Calculated properties

## Si(111) with one F bonded to every outermost Si atom, etch step (*Si)3Si• + CF3I(g) → (*Si)3SiI + CF3(g) (the dangling bond taking I from CF3I), 1.15 nm² surface cell
r²SCAN+rVV10 results
ΔZPE of adsorption before reaction: 0.01 eV
ΔE_ZPE for the reaction, from isolated reactants to isolated products: -0.02 eV